r2SCAN on r2SCAN+rVV10 geometries run on low-cristobalite SiO₂ (101) facet terminated by single silanols at 4.9/nm², C atom (bonded to 2 H, O and C; one of 5 alike) of intact adsorbed Ta(OEt)5, coverage 0.61 per nm² finished: Bader atomic charge q(C) in the electronic ground state = 0.48 e, Bader charge on C in the core-hole state, including the charge of the hole = -0.54 e, Bader electrons gained by the adsorbate upon core-hole creation (overestimates the charge transfer) = 0.06, CLS_max − CLS_min for C 1s over like atoms (initial state) = 0.42 eV
r2SCAN on r2SCAN+rVV10 geometries run on bare Ru(0001), C atom (bonded to 3 H and Si; one of 3 alike) of intact adsorbed SiMe3F, coverage 0.99 per nm² (remark: at best metastable, as a reacted form is lower) finished: Bader atomic charge q(C) in the electronic ground state = -0.82 e, Bader charge on C in the core-hole state, including the charge of the hole = -1.46 e, Bader electrons gained by the adsorbate upon core-hole creation (overestimates the charge transfer) = 0.28, CLS_max − CLS_min for C 1s over like atoms (initial state) = 0.05 eV